{"compound": "Fe2Rh3Pd", "space_group": "P4/mmm", "method": "r²SCAN", "magnetization M [μ_B/atom]": 1.7}
{"compound": "MgCdCo2F8", "space_group": "Cmmm", "method": "r2SCAN+U", "magnetization M [μ_B/atom]": 0.0}
{"compound": "Ca2ZnSi2", "space_group": "C2/m", "method": "r²SCAN", "magnetization M [μ_B/atom]": 0.1}
{"compound": "Sr6PuO8", "space_group": "Fm-3m", "method": "r2SCAN+U", "magnetization M [μ_B/atom]": 0.3}
{"compound": "Sr8RhSi2O14", "space_group": "C2", "method": "r²SCAN", "magnetization M [μ_B/atom]": 0.0}
{"compound": "La6Co2Zn", "space_group": "Immm", "method": "r²SCAN", "magnetization M [μ_B/atom]": 0.0}
{"compound": "V2RuRh", "space_group": "C2/m", "method": "r²SCAN", "magnetization M [μ_B/atom]": 0.0}
{"compound": "RbLiCu2(SO4)2(OH)·H2O", "space_group": "Cm", "method": "r²SCAN", "magnetization M [μ_B/atom]": 0.1}
{"compound": "K4CuZn3F12", "space_group": "Im-3m", "method": "r²SCAN", "magnetization M [μ_B/atom]": 0.0}
{"compound": "Ba2FeAs2O6", "space_group": "C2/m", "method": "r2SCAN+U", "magnetization M [μ_B/atom]": 0.4}
{"compound": "NaMg(CO3)2", "space_group": "R-3", "method": "r²SCAN", "magnetization M [μ_B/atom]": 0.1}
{"compound": "TlPuTiCl6", "space_group": "C2/c", "method": "r2SCAN+U+rVV10", "magnetization M [μ_B/atom]": 0.8}
{"compound": "Cs2SrPuCl6", "space_group": "Pmmn", "method": "r2SCAN+U", "magnetization M [μ_B/atom]": 0.6}
{"compound": "CuMnTe3", "space_group": "P-1", "method": "r2SCAN+rVV10", "magnetization M [μ_B/atom]": 0.7}
{"compound": "Co3Ir2", "space_group": "R-3m", "method": "r²SCAN", "magnetization M [μ_B/atom]": 1.4}
{"compound": "VPd5Cu4", "space_group": "Pmma", "method": "r²SCAN", "magnetization M [μ_B/atom]": 0.0}
{"compound": "MnIn2Zr2Se6", "space_group": "C2/m", "method": "r2SCAN+rVV10", "magnetization M [μ_B/atom]": 0.0}
{"compound": "KPu4Cl12", "space_group": "Im-3", "method": "r2SCAN+U", "magnetization M [μ_B/atom]": 1.2}
{"compound": "CrBrF6", "space_group": "P2_1", "method": "r2SCAN+rVV10", "magnetization M [μ_B/atom]": 0.0}
{"compound": "FeRh9Ir2", "space_group": "P4/mmm", "method": "r²SCAN", "magnetization M [μ_B/atom]": 0.0}
{"compound": "RbCu2OsCl8", "space_group": "P-1", "method": "r2SCAN+U+rVV10", "magnetization M [μ_B/atom]": 0.2}
{"compound": "CsPuVI6", "space_group": "P312", "method": "r2SCAN+U", "magnetization M [μ_B/atom]": 0.9}
{"compound": "Sr3MnSn2O9", "space_group": "P-3m1", "method": "r2SCAN+U", "magnetization M [μ_B/atom]": 0.0}
{"compound": "Sc4NS", "space_group": "C2/m", "method": "r²SCAN", "magnetization M [μ_B/atom]": 0.0}